Simulation summary

r2SCAN meta-GGA predicts that an In atom (bonded to 6 O; 2.43 Å from the defect) at interstitial H (charge -1; as a hydroxyl; nearest metals Zn at 2.0 Å, In at 2.4 Å, In at 2.7 Å, In at 2.7 Å and In at 3.0 Å) in amorphous In-Zn oxide (In:Zn = 1:1) (remark: not checked against measurements; a learned potential made the glass; metals trap two of the electrons, and in HSE06 such forms are almost never as stable as charge +1; without the cell's charged background, about 0.2 eV higher per unit of positive charge; with the core hole its sign may differ) has an In 1s BE shift (initial state only) vs. mean In BE of the defect-free film of 0.07 eV and a change in the atom's initial-state In 1s binding energy on introducing the defect of 0.05 eV.
r2SCAN meta-GGA predicts that an In atom (bonded to 5 O; 2.93 Å from the defect) at interstitial H (charge -1; as a hydroxyl; nearest metals Ga at 2.4 Å, In at 2.5 Å, In at 2.7 Å, In at 2.9 Å and In at 3.1 Å) in InGaZnO4 in the amorphous phase (remark: not checked against measurements; a learned potential made the glass; metals trap two of the electrons, and in HSE06 such forms are almost never as stable as charge +1; includes a lasting rearrangement of the glass; without the cell's charged background, about 0.2 eV higher per unit of positive charge; with the core hole its sign may differ) has an In 1s BE shift (initial state only) vs. mean In BE of the defect-free film of -0.20 eV and a change in the atom's initial-state In 1s binding energy on introducing the defect of -0.05 eV.
r2SCAN meta-GGA gives an In atom (bonded to 5 O; 3.89 Å from the defect) at interstitial H (charge -1; as H on metal; nearest metals In at 1.8 Å, Ga at 1.9 Å, Zn at 3.3 Å, In at 3.4 Å and In at 3.4 Å) in amorphous phase of In-Ga-Zn-O with 2:2:1 cation stoichiometry (remark: not checked against measurements; a learned potential made the glass; usually not the lowest form at this charge; includes a lasting rearrangement of the glass; without the cell's charged background, about 0.2 eV higher per unit of positive charge; with the core hole its sign may differ) an In 1s BE shift (initial state only) vs. mean In BE of the defect-free film of -0.34 eV and a change in the atom's initial-state In 1s binding energy on introducing the defect of 0.00 eV.
r2SCAN meta-GGA gives an In atom (bonded to 5 O; to 6 O without the defect; 3.42 Å from the defect) at an O vacancy (charge +2; the missing O was bonded to 4 In; nearest metals In at 2.0 Å, In at 2.2 Å, In at 2.3 Å, In at 3.0 Å and Ga at 3.2 Å) in amorphous InGaO_x (In/Ga = 3/1) (remark: not checked against measurements; a learned potential made the glass; without the cell's charged background, about 0.2 eV higher per unit of positive charge; with the core hole its sign may differ) an In 1s BE shift (initial state only) vs. mean In BE of the defect-free film of 0.49 eV and a change in the atom's initial-state In 1s binding energy on introducing the defect of 0.37 eV.
r2SCAN meta-GGA predicts that an In atom (bonded to 6 O; 2.86 Å from the defect) at interstitial H (charge -1; as a hydroxyl; nearest metals In at 2.6 Å, In at 2.7 Å, In at 2.7 Å, In at 2.8 Å and In at 2.9 Å) in In2O3 in the amorphous phase (remark: not checked against measurements; a learned potential made the glass; it may ionize in a larger cell; metals trap two of the electrons, and in HSE06 such forms are almost never as stable as charge +1; without the cell's charged background, about 0.2 eV higher per unit of positive charge; with the core hole its sign may differ) has an In 1s BE shift (initial state only) vs. mean In BE of the defect-free film of 0.38 eV and a change in the atom's initial-state In 1s binding energy on introducing the defect of 0.17 eV.
r2SCAN meta-GGA gives an In atom (bonded to 4 O; to 5 O without the defect; 2.72 Å from the defect) at an O vacancy (charge +2; the missing O was bonded to 2 In and 1 Ga; nearest metals In at 2.1 Å, In at 2.7 Å, Ga at 3.0 Å, Ga at 3.1 Å and Ga at 3.2 Å) in amorphous InGaO_x (In/Ga = 1/1) (remark: not checked against measurements; a learned potential made the glass; includes a lasting rearrangement of the glass; without the cell's charged background, about 0.2 eV higher per unit of positive charge; with the core hole its sign may differ) an In 1s BE shift (initial state only) vs. mean In BE of the defect-free film of 0.29 eV and a change in the atom's initial-state In 1s binding energy on introducing the defect of -0.07 eV.
r2SCAN meta-GGA predicts that an In atom (bonded to 6 O and 1 H; to 6 O without the defect; 2.23 Å from the defect) at interstitial H (charge -1; as H on metal; nearest metals Zn at 1.9 Å, In at 2.0 Å, In at 2.2 Å, Zn at 3.2 Å and Ga at 3.3 Å) in amorphous In-Ga-Zn oxide (In:Ga:Zn = 5:1:6) (remark: not checked against measurements; a learned potential made the glass; usually not the lowest form at this charge; without the cell's charged background, about 0.2 eV higher per unit of positive charge; with the core hole its sign may differ) has an In 1s BE shift (initial state only) vs. mean In BE of the defect-free film of 0.45 eV and a change in the atom's initial-state In 1s binding energy on introducing the defect of -0.08 eV.
r2SCAN meta-GGA gives an In atom (bonded to 5 O; 2.90 Å from the defect) at interstitial H (charge +1; as a hydroxyl; nearest metals Ga at 2.5 Å, In at 2.6 Å, In at 2.6 Å, Zn at 2.8 Å and In at 2.9 Å) in amorphous phase of In-Ga-Zn-O with 2:1:1 cation stoichiometry (remark: not checked against measurements; a learned potential made the glass; without the cell's charged background, about 0.2 eV higher per unit of positive charge; with the core hole its sign may differ) an In 1s BE shift (initial state only) vs. mean In BE of the defect-free film of 0.09 eV and a change in the atom's initial-state In 1s binding energy on introducing the defect of 0.21 eV.
r2SCAN meta-GGA predicts that an In atom (bonded to 5 O; 2.80 Å from the defect) at interstitial H (charge -1; as a hydroxyl; nearest metals Zn at 2.4 Å, Zn at 2.4 Å, Zn at 2.6 Å, Ga at 2.7 Å and Ga at 2.8 Å) in amorphous phase of In-Ga-Zn-O with 1:3:6 cation stoichiometry (remark: not checked against measurements; a learned potential made the glass; metals trap two of the electrons, and in HSE06 such forms are almost never as stable as charge +1; includes a lasting rearrangement of the glass; without the cell's charged background, about 0.2 eV higher per unit of positive charge; with the core hole its sign may differ) has an In 1s BE shift (initial state only) vs. mean In BE of the defect-free film of 0.11 eV and a change in the atom's initial-state In 1s binding energy on introducing the defect of -0.11 eV.
r2SCAN meta-GGA predicts that an In atom (neighbours O at 2.08, 2.09, 2.17, 2.18 and 2.25 Å; nearest metal Zn at 2.92 Å) in amorphous InZnO_x (In/Zn = 1/5) (defect-free, quenched sample 1) (remark: not checked against measurements; a learned potential made the glass) has an In 1s BE shift (initial state only) vs. mean In BE of the defect-free film of -0.12 eV.
r2SCAN meta-GGA predicts that an In atom (bonded to 4 O; to 5 O without the defect; 2.88 Å from the defect) at an O vacancy holding two H (charge +2; as one H on metal and a hydroxyl; the missing O was bonded to 3 In and 1 Zn; nearest metals Zn at 1.9 Å, In at 2.0 Å, In at 2.3 Å, In at 2.9 Å and Zn at 3.7 Å) in amorphous In-Ga-Zn oxide (In:Ga:Zn = 1:1:2) (remark: not checked against measurements; a learned potential made the glass; without the cell's charged background, about 0.2 eV higher per unit of positive charge; with the core hole its sign may differ) has an In 1s BE shift (initial state only) vs. mean In BE of the defect-free film of 0.88 eV and a change in the atom's initial-state In 1s binding energy on introducing the defect of 0.48 eV.
r2SCAN meta-GGA predicts that an In atom (bonded to 5 O; 2.65 Å from the defect) at interstitial H (charge +1; as a hydroxyl; nearest metals Zn at 2.5 Å, In at 2.7 Å, In at 2.7 Å, In at 2.7 Å and Zn at 2.9 Å) in amorphous phase of In-Ga-Zn-O with 2:1:3 cation stoichiometry (remark: not checked against measurements; a learned potential made the glass; includes a lasting rearrangement of the glass; without the cell's charged background, about 0.2 eV higher per unit of positive charge; with the core hole its sign may differ) has an In 1s BE shift (initial state only) vs. mean In BE of the defect-free film of 0.36 eV and a change in the atom's initial-state In 1s binding energy on introducing the defect of 0.20 eV.
r2SCAN meta-GGA predicts that an In atom (bonded to 6 O; 3.20 Å from the defect) at interstitial H (charge +1; as a hydroxyl; nearest metals In at 2.5 Å, In at 2.6 Å, In at 2.6 Å, In at 2.9 Å and In at 3.1 Å) in amorphous In-Ga-Zn oxide (In:Ga:Zn = 10:1:1) (remark: not checked against measurements; a learned potential made the glass; without the cell's charged background, about 0.2 eV higher per unit of positive charge; with the core hole its sign may differ) has an In 1s BE shift (initial state only) vs. mean In BE of the defect-free film of 0.04 eV and a change in the atom's initial-state In 1s binding energy on introducing the defect of 0.04 eV.
r2SCAN meta-GGA gives an In atom (bonded to 5 O; 3.58 Å from the defect) at an O vacancy (charge +2; the missing O was bonded to 2 In and 2 Zn; nearest metals Zn at 1.9 Å, In at 2.2 Å, In at 2.3 Å, Zn at 2.5 Å and In at 3.6 Å) in amorphous phase of In-Ga-Zn-O with 3:1:2 cation stoichiometry (remark: not checked against measurements; a learned potential made the glass; without the cell's charged background, about 0.2 eV higher per unit of positive charge; with the core hole its sign may differ) an In 1s BE shift (initial state only) vs. mean In BE of the defect-free film of 0.14 eV and a change in the atom's initial-state In 1s binding energy on introducing the defect of 0.20 eV.
r2SCAN meta-GGA gives an In atom (bonded to 6 O; 3.35 Å from the defect) at interstitial H (charge -1; as a hydroxyl; nearest metals Zn at 2.4 Å, Zn at 2.4 Å, Ga at 3.1 Å, In at 3.4 Å and Ga at 3.4 Å) in amorphous phase of In-Ga-Zn-O with 1:1:4 cation stoichiometry (remark: not checked against measurements; a learned potential made the glass; metals trap two of the electrons, and in HSE06 such forms are almost never as stable as charge +1; without the cell's charged background, about 0.2 eV higher per unit of positive charge; with the core hole its sign may differ) an In 1s BE shift (initial state only) vs. mean In BE of the defect-free film of 0.06 eV and a change in the atom's initial-state In 1s binding energy on introducing the defect of 0.03 eV.
r2SCAN meta-GGA predicts that an In atom (bonded to 6 O; 3.64 Å from the defect) at interstitial H (charge -1; as H on metal; nearest metals In at 1.8 Å, In at 2.0 Å, Ga at 2.8 Å, In at 3.0 Å and In at 3.6 Å) in amorphous In-Ga oxide (In:Ga = 1:2) (remark: not checked against measurements; a learned potential made the glass; usually not the lowest form at this charge; includes a lasting rearrangement of the glass; without the cell's charged background, about 0.2 eV higher per unit of positive charge; with the core hole its sign may differ) has an In 1s BE shift (initial state only) vs. mean In BE of the defect-free film of 0.20 eV and a change in the atom's initial-state In 1s binding energy on introducing the defect of -0.16 eV.